With HSE06 (partly with r2SCAN force constants) + T-matrix and Boltzmann transport, we obtain for interstitial Li in wurtzite GaN (P63mc) (charge +1, no free-carrier scattering, 1e20 defects/cm³) (remark: the same calculation in r2SCAN missed its lab check on dopants that give free carriers; the defect's scattering is probably a little low) an average phonon-defect scattering rate at 1 THz of 0.019 ns⁻¹, an average phonon-defect scattering rate at 1.5 THz of 0.10 ns⁻¹, an average phonon-defect scattering rate at 2 THz of 0.35 ns⁻¹, an average phonon-defect scattering rate at 3 THz of 2.2 ns⁻¹, an average phonon-defect scattering rate at 4 THz of 14 ns⁻¹ and an average phonon-defect scattering rate at 6 THz of 60 ns⁻¹.

Calculations on the F interstitial (F(i)) in zincblende GeSi (F-43m, #216) (ordered structure, -1 charge state, defect concentration 1×10²⁰ cm⁻³, electron-phonon scattering neglected) with PBEsol (partly with r2SCAN force constants) + T-matrix and Boltzmann transport (remark: the same calculation in r2SCAN missed its lab check on dopants that give free carriers; the real, disordered material conducts heat much less well) yield an average phonon-defect scattering rate at 0.5 THz of 0.0057 ns⁻¹, an average phonon-defect scattering rate at 1 THz of 0.11 ns⁻¹, an average phonon-defect scattering rate at 1.5 THz of 0.74 ns⁻¹, an average phonon-defect scattering rate at 2 THz of 7.0 ns⁻¹, an average phonon-defect scattering rate at 3 THz of 46 ns⁻¹ and an average phonon-defect scattering rate at 4 THz of 27 ns⁻¹.

Calculations on a substitutional C impurity at the B site (C(B)) in c-boron monophosphide (1 × 10²⁰ cm⁻³ neutral defects, each with 1 unpaired spin) with PBEsol (partly with r2SCAN force constants) + T-matrix and Boltzmann transport (remark: the same calculation in r2SCAN missed its lab check; leaves out scattering by the defect's spin or reorientation; from a small supercell, whose images affect the defect strongly; sensitive to a small gap between the defect's levels) yield an average phonon-defect scattering rate at 1.5 THz of 0.0067 ns⁻¹, an average phonon-defect scattering rate at 2 THz of 0.021 ns⁻¹, an average phonon-defect scattering rate at 3 THz of 0.11 ns⁻¹, an average phonon-defect scattering rate at 4 THz of 0.36 ns⁻¹, an average phonon-defect scattering rate at 6 THz of 2.7 ns⁻¹ and an average phonon-defect scattering rate at 8 THz of 7.2 ns⁻¹.

Calculations on a substitutional Ce impurity at the Al site (Ce(Al)) in aluminium nitride (q = +1, defect density 1×10²⁰ cm⁻³, without phonon-carrier scattering) with PBEsol (partly with r2SCAN force constants) + T-matrix and Boltzmann transport (remark: the same calculation in r2SCAN missed its lab check on dopants that give free carriers; the defect's scattering is probably a little low) yield an average phonon-defect scattering rate at 2 THz of 61 ns⁻¹, an average phonon-defect scattering rate at 3 THz of 310 ns⁻¹, an average phonon-defect scattering rate at 4 THz of 78 ns⁻¹, an average phonon-defect scattering rate at 6 THz of 77 ns⁻¹, an average phonon-defect scattering rate at 8 THz of 110 ns⁻¹ and an average phonon-defect scattering rate at 12 THz of 84 ns⁻¹.

With r2SCAN + T-matrix and Boltzmann transport, we obtain for a substitutional Cd impurity at the Mg site (Cd(Mg)) in magnesium monoxide (1 × 10²⁰ neutral defects per cubic centimeter) (remark: this method missed its lab check) an average phonon-defect scattering rate at 2 THz of 1.7 ns⁻¹, an average phonon-defect scattering rate at 3 THz of 17 ns⁻¹, an average phonon-defect scattering rate at 4 THz of 240 ns⁻¹, an average phonon-defect scattering rate at 6 THz of 83 ns⁻¹, an average phonon-defect scattering rate at 8 THz of 47 ns⁻¹ and an average phonon-defect scattering rate at 12 THz of 130 ns⁻¹.

With PBEsol (partly with r2SCAN force constants) + T-matrix and Boltzmann transport, we obtain for a substitutional Be impurity at the Ga site (Be(Ga)) in gallium monoarsenide (q = -1, defect density 1×10²⁰ cm⁻³, without phonon-carrier scattering) (remark: the same calculation in r2SCAN missed its lab check on dopants that give free carriers; the defect's scattering is probably a little low) an average phonon-defect scattering rate at 0.5 THz of 0.013 ns⁻¹, an average phonon-defect scattering rate at 1 THz of 0.25 ns⁻¹, an average phonon-defect scattering rate at 1.5 THz of 2.0 ns⁻¹, an average phonon-defect scattering rate at 2 THz of 12 ns⁻¹, an average phonon-defect scattering rate at 3 THz of 54 ns⁻¹ and an average phonon-defect scattering rate at 4 THz of 21 ns⁻¹.

With r2SCAN + T-matrix and Boltzmann transport, we obtain for substitutional W (W(Ge)) in germanium (charge q = 0, 2S = 2, n_def = 1×10²⁰ cm⁻³) (remark: this method missed its lab check; leaves out scattering by the defect's spin or reorientation) an average phonon-defect scattering rate at 0.5 THz of 0.059 ns⁻¹, an average phonon-defect scattering rate at 1 THz of 1.2 ns⁻¹, an average phonon-defect scattering rate at 1.5 THz of 13 ns⁻¹, an average phonon-defect scattering rate at 2 THz of 110 ns⁻¹, an average phonon-defect scattering rate at 3 THz of 60 ns⁻¹ and an average phonon-defect scattering rate at 4 THz of 15 ns⁻¹.

Calculations on As on C's site in C (Fd-3m) (charge +1, no free-carrier scattering, 1e20 defects/cm³) with r2SCAN + T-matrix and Boltzmann transport (remark: this method missed its lab check on dopants that give free carriers) yield an average phonon-defect scattering rate at 4 THz of 1.7 ns⁻¹, an average phonon-defect scattering rate at 6 THz of 16 ns⁻¹, an average phonon-defect scattering rate at 8 THz of 230 ns⁻¹, an average phonon-defect scattering rate at 12 THz of 150 ns⁻¹, an average phonon-defect scattering rate at 16 THz of 87 ns⁻¹ and an average phonon-defect scattering rate at 24 THz of 88 ns⁻¹.

With HSE06 (partly with r2SCAN force constants) + T-matrix and Boltzmann transport, we obtain for a substitutional Ca impurity at the Sn site (Ca(Sn)) in rutile tin(IV) oxide (P42/mnm, #136) (q = -2, defect density 1×10²⁰ cm⁻³, without phonon-carrier scattering) (remark: the same calculation in r2SCAN missed its lab check on dopants that give free carriers; the defect's scattering is probably a little low) an average phonon-defect scattering rate at 1.5 THz of 0.80 ns⁻¹, an average phonon-defect scattering rate at 2 THz of 2.3 ns⁻¹, an average phonon-defect scattering rate at 3 THz of 16 ns⁻¹, an average phonon-defect scattering rate at 4 THz of 49 ns⁻¹, an average phonon-defect scattering rate at 6 THz of 110 ns⁻¹ and an average phonon-defect scattering rate at 8 THz of 96 ns⁻¹.

Calculations on substitutional S (S(Si)) in elemental silicon (q = +1, 1 unpaired spin, defect density 1e20 cm⁻³, without phonon-carrier scattering) with r2SCAN + T-matrix and Boltzmann transport (remark: this method missed its lab check on dopants that give free carriers; leaves out scattering by the defect's spin or reorientation) yield an average phonon-defect scattering rate at 1 THz of 1.7 ns⁻¹, an average phonon-defect scattering rate at 1.5 THz of 15 ns⁻¹, an average phonon-defect scattering rate at 2 THz of 130 ns⁻¹, an average phonon-defect scattering rate at 3 THz of 160 ns⁻¹, an average phonon-defect scattering rate at 4 THz of 99 ns⁻¹ and an average phonon-defect scattering rate at 6 THz of 110 ns⁻¹.

Calculations on a substitutional P impurity at the Al site (P(Al)) in sapphire (aluminum(III) oxide) (q = +2, defect density 1×10²⁰ cm⁻³, without phonon-carrier scattering) with PBEsol (partly with r2SCAN force constants) + T-matrix and Boltzmann transport (remark: the same calculation in r2SCAN missed its lab check on dopants that give free carriers; the defect's scattering is probably a little low) yield an average phonon-defect scattering rate at 2 THz of 0.18 ns⁻¹, an average phonon-defect scattering rate at 3 THz of 1.1 ns⁻¹, an average phonon-defect scattering rate at 4 THz of 4.3 ns⁻¹, an average phonon-defect scattering rate at 6 THz of 68 ns⁻¹, an average phonon-defect scattering rate at 8 THz of 97 ns⁻¹ and an average phonon-defect scattering rate at 12 THz of 130 ns⁻¹.

With PBEsol (partly with r2SCAN force constants) + T-matrix and Boltzmann transport, we obtain for the H interstitial (H(i)) in aluminium arsenide (q = +1, defect density 1×10²⁰ cm⁻³, without phonon-carrier scattering) (remark: the same calculation in r2SCAN missed its lab check on dopants that give free carriers; the defect's scattering is probably a little low; rough, as an atom is too loosely held to be harmonic) an average phonon-defect scattering rate at 0.5 THz of 46 ns⁻¹, an average phonon-defect scattering rate at 1 THz of 150 ns⁻¹, an average phonon-defect scattering rate at 1.5 THz of 44 ns⁻¹, an average phonon-defect scattering rate at 2 THz of 37 ns⁻¹, an average phonon-defect scattering rate at 3 THz of 47 ns⁻¹ and an average phonon-defect scattering rate at 4 THz of 38 ns⁻¹.

With PBEsol (partly with r2SCAN force constants) + T-matrix and Boltzmann transport, we obtain for a substitutional N impurity at the As site (N(As)) in c-boron monoarsenide (q = -1, S = 1/2, N relaxed off-site, no electron-phonon scattering, defect density 1e20 cm⁻³) (remark: the same calculation in r2SCAN missed its lab check on dopants that give free carriers; leaves out scattering by the defect's spin or reorientation; from a small supercell, whose images affect the defect strongly) an average phonon-defect scattering rate at 1.5 THz of 0.57 ns⁻¹, an average phonon-defect scattering rate at 2 THz of 1.8 ns⁻¹, an average phonon-defect scattering rate at 3 THz of 11 ns⁻¹, an average phonon-defect scattering rate at 4 THz of 42 ns⁻¹, an average phonon-defect scattering rate at 6 THz of 76 ns⁻¹ and an average phonon-defect scattering rate at 8 THz of 70 ns⁻¹.

Calculations on a vacancy on O's site in wurtzite ZnO (P63mc) (charge +2, no free-carrier scattering, 1e20 defects/cm³) with HSE06 (partly with r2SCAN force constants) + T-matrix and Boltzmann transport (remark: the same calculation in r2SCAN missed its lab check on dopants that give free carriers; the defect's scattering is probably a little low; the longest shear waves are probably too slow; a lower structure may have been missed; this charge state may not be the stable one) yield an average phonon-defect scattering rate at 0.5 THz of 0.10 ns⁻¹ and an average phonon-defect scattering rate at 1 THz of 1.4 ns⁻¹.

With PBEsol (partly with r2SCAN force constants) + T-matrix and Boltzmann transport, we obtain for a substitutional Al impurity at the Hf site (Al(Hf)) in monoclinic hafnium(IV) oxide (q = +1, defect density 1×10²⁰ cm⁻³, without phonon-carrier scattering) (remark: the same calculation in r2SCAN missed its lab check on dopants that give free carriers; the defect's scattering is probably a little low; the host's anharmonic force constants fit less well than usual; rough, as a distortion around the defect is nearly unstable) an average phonon-defect scattering rate at 1.5 THz of 36 ns⁻¹, an average phonon-defect scattering rate at 2 THz of 97 ns⁻¹, an average phonon-defect scattering rate at 3 THz of 67 ns⁻¹, an average phonon-defect scattering rate at 4 THz of 94 ns⁻¹, an average phonon-defect scattering rate at 6 THz of 110 ns⁻¹ and an average phonon-defect scattering rate at 8 THz of 120 ns⁻¹.

Calculations on Sb on C's site in 4H-SiC (P63mc) (4H polytype, hexagonal (h) C site, neutral, 1 unpaired electron, 1e20 defects/cm³) with HSE06 (partly with r2SCAN force constants) + T-matrix and Boltzmann transport (remark: the same calculation in r2SCAN missed its lab check; leaves out scattering by the defect's spin or reorientation; from a small supercell, whose images affect the defect strongly) yield an average phonon-defect scattering rate at 2 THz of 2.2 ns⁻¹, an average phonon-defect scattering rate at 3 THz of 44 ns⁻¹, an average phonon-defect scattering rate at 4 THz of 520 ns⁻¹, an average phonon-defect scattering rate at 6 THz of 72 ns⁻¹, an average phonon-defect scattering rate at 8 THz of 110 ns⁻¹ and an average phonon-defect scattering rate at 12 THz of 110 ns⁻¹.

Calculations on a substitutional Au impurity at the Ga site (Au(Ga)) in IGZO (R3m, #160) (ordered structure, neutral charge state, defect concentration 1×10²⁰ cm⁻³) with HSE06 (partly with r2SCAN force constants) + T-matrix and Boltzmann transport (remark: the same calculation in r2SCAN missed its lab check; the real, disordered material conducts heat much less well) yield an average phonon-defect scattering rate at 0.5 THz of 0.035 ns⁻¹, an average phonon-defect scattering rate at 1 THz of 0.83 ns⁻¹, an average phonon-defect scattering rate at 1.5 THz of 38 ns⁻¹, an average phonon-defect scattering rate at 2 THz of 40 ns⁻¹, an average phonon-defect scattering rate at 3 THz of 57 ns⁻¹ and an average phonon-defect scattering rate at 4 THz of 67 ns⁻¹.

Calculations on interstitial Al in β-Si3N4 (P63/m) (charge +3, no free-carrier scattering, 1e20 defects/cm³) with PBEsol (partly with r2SCAN force constants) + T-matrix and Boltzmann transport (remark: the same calculation in r2SCAN missed its lab check on dopants that give free carriers; the defect's scattering is probably a little low; this method makes the pure crystal's conductivity far too high) yield an average phonon-defect scattering rate at 2 THz of 0.80 ns⁻¹, an average phonon-defect scattering rate at 3 THz of 7.1 ns⁻¹, an average phonon-defect scattering rate at 4 THz of 130 ns⁻¹, an average phonon-defect scattering rate at 6 THz of 89 ns⁻¹, an average phonon-defect scattering rate at 8 THz of 95 ns⁻¹ and an average phonon-defect scattering rate at 12 THz of 74 ns⁻¹.

With HSE06 (partly with r2SCAN force constants) + T-matrix and Boltzmann transport, we obtain for O on N's site in BN (F-43m) (charge +1, no free-carrier scattering, 1e20 defects/cm³) (remark: the same calculation in r2SCAN missed its lab check on dopants that give free carriers; the defect's scattering is probably a little low) an average phonon-defect scattering rate at 3 THz of 0.014 ns⁻¹, an average phonon-defect scattering rate at 4 THz of 0.047 ns⁻¹, an average phonon-defect scattering rate at 6 THz of 0.27 ns⁻¹, an average phonon-defect scattering rate at 8 THz of 0.96 ns⁻¹, an average phonon-defect scattering rate at 12 THz of 7.6 ns⁻¹ and an average phonon-defect scattering rate at 16 THz of 49 ns⁻¹.

Calculations on a substitutional C impurity at the In site (C(In)) in indium monophosphide (charge state 0, 1 unpaired spin, C displaced from the lattice site, defect density 1e20 cm⁻³) with PBEsol (partly with r2SCAN force constants) + T-matrix and Boltzmann transport (remark: the same calculation in r2SCAN missed its lab check; leaves out scattering by the defect's spin or reorientation) yield an average phonon-defect scattering rate at 0.5 THz of 0.11 ns⁻¹, an average phonon-defect scattering rate at 1 THz of 2.9 ns⁻¹, an average phonon-defect scattering rate at 1.5 THz of 32 ns⁻¹, an average phonon-defect scattering rate at 2 THz of 71 ns⁻¹ and an average phonon-defect scattering rate at 3 THz of 300 ns⁻¹.

With HSE06 (partly with r2SCAN force constants) + T-matrix and Boltzmann transport, we obtain for Sb on Al's site in zinc-blende AlP (F-43m) (neutral, 1e20 defects/cm³) (remark: the same calculation in r2SCAN missed its lab check; from a small supercell, whose images affect the defect strongly; rough, as an atom is too loosely held to be harmonic; the force constants are rough) an average phonon-defect scattering rate at 1 THz of 26 ns⁻¹, an average phonon-defect scattering rate at 1.5 THz of 610 ns⁻¹, an average phonon-defect scattering rate at 2 THz of 77 ns⁻¹, an average phonon-defect scattering rate at 3 THz of 160 ns⁻¹, an average phonon-defect scattering rate at 4 THz of 130 ns⁻¹ and an average phonon-defect scattering rate at 6 THz of 90 ns⁻¹.

Calculations on a substitutional C impurity at the Be site (C(Be)) in wurtzite beryllium monoxide (q = -4, C relaxed off-site to a vacancy–interstitial-like geometry, no electron–phonon scattering, defect density 1e20 cm⁻³) with HSE06 (partly with r2SCAN force constants) + T-matrix and Boltzmann transport (remark: the same calculation in r2SCAN missed its lab check on dopants that give free carriers; the defect's scattering is probably a little low) yield an average phonon-defect scattering rate at 3 THz of 13 ns⁻¹, an average phonon-defect scattering rate at 4 THz of 64 ns⁻¹, an average phonon-defect scattering rate at 6 THz of 300 ns⁻¹, an average phonon-defect scattering rate at 8 THz of 310 ns⁻¹, an average phonon-defect scattering rate at 12 THz of 280 ns⁻¹ and an average phonon-defect scattering rate at 16 THz of 350 ns⁻¹.

Calculations on a substitutional F impurity at the P site (F(P)) in gallium monophosphide (uncharged, F shifted off its lattice site, akin to an interstitial next to a vacancy, 1E20 defects per cm³) with PBEsol (partly with r2SCAN force constants) + T-matrix and Boltzmann transport (remark: the same calculation in r2SCAN missed its lab check; rough, as an atom is too loosely held to be harmonic) yield an average phonon-defect scattering rate at 0.5 THz of 0.056 ns⁻¹, an average phonon-defect scattering rate at 1 THz of 1.1 ns⁻¹, an average phonon-defect scattering rate at 1.5 THz of 11 ns⁻¹, an average phonon-defect scattering rate at 2 THz of 98 ns⁻¹ and an average phonon-defect scattering rate at 3 THz of 71 ns⁻¹.

With PBEsol (partly with r2SCAN force constants) + T-matrix and Boltzmann transport, we obtain for a substitutional Cr impurity at the In site (Cr(In)) in c-diindium trioxide (C2-symmetric In site, charge +1, 2 unpaired electrons, no free-carrier scattering, 1e20 defects/cm³) (remark: the same calculation in r2SCAN missed its lab check on dopants that give free carriers; the defect's scattering is probably a little low; leaves out scattering by the defect's spin or reorientation) an average phonon-defect scattering rate at 0.5 THz of 0.015 ns⁻¹, an average phonon-defect scattering rate at 1 THz of 0.25 ns⁻¹, an average phonon-defect scattering rate at 1.5 THz of 1.3 ns⁻¹, an average phonon-defect scattering rate at 2 THz of 5.0 ns⁻¹, an average phonon-defect scattering rate at 3 THz of 34 ns⁻¹ and an average phonon-defect scattering rate at 4 THz of 54 ns⁻¹.

With HSE06 (partly with r2SCAN force constants) + T-matrix and Boltzmann transport, we obtain for N on O's site in monoclinic ZrO2 (P21/c) (threefold O site, charge -1, no free-carrier scattering, 1e20 defects/cm³) (remark: the same calculation in r2SCAN missed its lab check on dopants that give free carriers; the defect's scattering is probably a little low; the host's anharmonic force constants fit less well than usual) an average phonon-defect scattering rate at 1.5 THz of 0.17 ns⁻¹, an average phonon-defect scattering rate at 2 THz of 0.53 ns⁻¹, an average phonon-defect scattering rate at 3 THz of 4.1 ns⁻¹, an average phonon-defect scattering rate at 4 THz of 21 ns⁻¹, an average phonon-defect scattering rate at 6 THz of 17 ns⁻¹ and an average phonon-defect scattering rate at 8 THz of 20 ns⁻¹.

Calculations on a substitutional As impurity at the Ga site (As(Ga)) in β-gallium sesquioxide (q = +2 defects on Ga(oct) sites at 1E20/cm³, excl. free-carrier scattering) with HSE06 (partly with r2SCAN force constants) + T-matrix and Boltzmann transport (remark: the same calculation in r2SCAN missed its lab check on dopants that give free carriers; the defect's scattering is probably a little low) yield an average phonon-defect scattering rate at 1.5 THz of 0.89 ns⁻¹, an average phonon-defect scattering rate at 2 THz of 5.7 ns⁻¹, an average phonon-defect scattering rate at 3 THz of 20 ns⁻¹, an average phonon-defect scattering rate at 4 THz of 55 ns⁻¹ and an average phonon-defect scattering rate at 6 THz of 63 ns⁻¹.